Y6PdBi2 (space group P-62m), (10-10) surface, 21.7 Å film by PET-MAD-S 1.6 (machine-learned potential) -> surface energy γ 0.91 J m⁻²
RhAsS (space group P213), (110) surface, 4.1 Å film by SG4 (remark: doubtful: it includes the strain energy of another functional's geometry) -> surface energy γ 1.59 J m⁻²
CuIn₂Sb₂(001) (space group P2₁/c, monoclinic), 5.6 Å thin film by r²SCAN+D4+SOC (remark: doubtful: it includes the strain energy of another functional's geometry) -> surface energy γ 0.47 J m⁻²
Li₉BiSb₂(001) (space group Immm, orthorhombic), 6.9 Å thin film by HSE -> surface energy γ 0.60 J m⁻²
Ti₆GaC(112̄0) (space group R3̄, rhombohedral), 7.7 Å thin film by HISS (remark: doubtful: it includes the strain energy of another functional's geometry) -> surface energy γ 2.33 J m⁻²
Nb₂Cu₃Al(101̄0) (space group P6₃/mmc, hexagonal), 12.8 Å thin film by GGA-PBEsol -> surface energy γ 2.18 J m⁻²
Zr2InAl (space group P4/mmm), (110) surface, 6.5 Å film by GGA-PBEsol -> surface energy γ 1.56 J m⁻²
MgZrCo(110) (space group Cmcm, orthorhombic), 12.4 Å thin film by GGA-PBEsol -> surface energy γ 1.73 J m⁻²